DFT results

Calculations on Br8MnZn2 (space group C2/m) with r²SCAN+U+rVV10 shifted to the HSE06 gap yield an optical constant n at 589 nm of 1.10.
With r²SCAN, we obtain for Al4CuPtSc2 (space group Amm2) an electric field gradient Vzz at Pt of 15.8 ×10²¹ V/m² and an asymmetry parameter of the electric field gradient at Pt of 0.10.
With r²SCAN + SOC, we obtain for AlMn3Ti4 (space group P4/mmm) a magnetocrystalline anisotropy energy per unit volume of -0.063 MJ/m³ and a MCA energy of -0.015 meV per magnetic atom.
Calculations on conduction electrons in C7Y4 (space group P21/c) with r²SCAN + SOC (remark: The undoped crystal's own electrons and holes change the coefficient by 10 μV/K or more up to 10¹⁹ per cm³ at 300 K, up to 10¹⁹ at 600 K and up to 10²⁰ at 900 K, and the second set's often at heavier doping and lower temperature too. Those values hang on the gap, and on giving electrons and holes the same relaxation time. r2SCAN usually makes a gap too narrow. HSE06 gives these bands a gap of 0.33 eV) yield a largest ratio of power factor to scattering time at 600 K of 12 ×10¹⁰ W/(m K² s).